Within r²SCAN+rVV10, Sr(111) on LaScO3(001) (orthorhombic perovskite structure) (remark: this method failed a lab check: a work of adhesion's change between two substrates) is found to have a θ<sub>c</sub> of 0 degrees.